First-principles data

## MgCaAl4O8 (space group F-43m)
DFT (PBEsol) results
bulk elastic modulus: 179 GPa

## Ga$_{2}$AlP$_{3}$ (space group No. 119), uniaxial strain ∥ [100]: +1%, transverse dimensions constant
MACE-MPA-0 (machine-learned potential) results
strain energy E$_{s}$: 0.974 meV per atom
uniaxial stress (tension positive): 1.482 GPa

## HfNbSn$_{2}$S$_{8}$ (space group No. 8), +1% (100) biaxial strain
PBE+D3(BJ) results
a-axis lattice constant: 23.47 Å
length of lattice vector b: 3.608 Å
c-axis lattice parameter: 6.474 Å
calculated density: 4.813 g/cm3
average nearest-neighbor distance: 2.515 Å
shortest bond length from Hf to its first coordination sphere: 2.535 Å

## K2WCl6 (space group Fm-3m)
r2SCAN meta-GGA results
near-Fermi-level density of states (DOS, window half-width ≈ 0.2 eV): 1.082 states/eV per atom

## CdPbTe2 (space group P3m1)
MACE-MPA-0 (machine-learned potential) results
remark: without LO-TO splitting
ω$_{max}$(Γ): 122 cm-1

## Hf$_{2}$Ti$_{2}$NbN$_{5}$ (space group No. 44)
MACE-MPA-0 (machine-learned potential) results
remark: without LO-TO splitting
ω$_{max}$(Γ): 540 cm-1

## ScGa$_{2}$AlSe$_{6}$ (space group No. 146)
DFT (PBEsol) results
volume: 22 Å^3/atom

## Li$_{2}$TaNbO$_{6}$ (space group No. 5)
DFT-LDA results
volume: 11 Å^3/atom